First-principles data

CaSc₃Al₈ in R3m | r²SCAN | real relative permittivity (n² − k²) at 633 nm: 1.5 | Im(ε) at 633 nm: 34